Calculated properties

r2SCAN run on Fe3Al, (110) film, about 8 Å thick, with Li for the outermost Fe (remark: doubtful) finished: work function = 3.40 eV
LDA run on orthorhombic RuCoNiSi6 [No. 44], (100) facet, 3.8 Å film finished: work function = 4.78 eV